r²SCAN predicts that CuRhVS₄ (Imma, orthorhombic) has a B0 of 110 GPa.

r²SCAN predicts that CaY₃Au₄ (R-3m, rhombohedral) has a B0 of 83 GPa.

r²SCAN gives Ti₃N₂S (P6₃/mmc, hexagonal) a B0 of 225 GPa.

r²SCAN+rVV10 gives silicon monosulfide (Cmc2₁, orthorhombic) a B0 of 31 GPa.